Computed values

gas-phase ligand exchange Rh(Me-amd)(CO)2 + Al(CH3)3 → Rh(CH3)(CO)2 + Al(Me-amd)(CH3)2, Me-amd: N,N'-dimethylacetamidinate
functional: r²SCAN-D4//ωB97X-D3(BJ)
remark: not checked against measurements; one step's saddle wasn't found in DFT
transition-state enthalpy at 298 K (relative to the separated reactants, singlet path, step 1 of 2): -53.8 kJ/mol

the gas-phase reaction RuCp2 + Si(NH2)(OSiH3)3 → Ru(NH2)Cp + Si(OSiH3)3(cyclo[CHCHCHCHCH]), second reactant: a molecular model of an amino group on oxide; surface modeled: silicon oxynitride
functional: PBE0-D3(BJ)//ωB97X-D3(BJ)
remark: not checked against measurements; another of the model's groups binds in the highest saddle, which may lie too low
transition-state enthalpy at 298 K (relative to the separated reactants, singlet path, step 1 of 2): 209.3 kJ/mol

the gas-phase ligand exchange ScBr3 + SiF4 → ScBr2F + SiBrF3
functional: r²SCAN-D4//ωB97X-D3(BJ)
remark: not checked against measurements; the saddle lies below the separated products; part of the path wasn't followed, so the barrier may be higher
transition-state enthalpy at 298 K (relative to the separated reactants, singlet path): 4.9 kJ/mol

gas-phase ligand transfer Ti(N(CH3)2)4 + SiH2Cl2 -> TiH(N(CH3)2)3 + SiHCl2N(CH3)2
functional: r²SCAN-D4//ωB97X-D3(BJ)
remark: not checked against measurements
transition-state enthalpy at 298 K (relative to the separated reactants, singlet path, step 2 of 2): 31.4 kJ/mol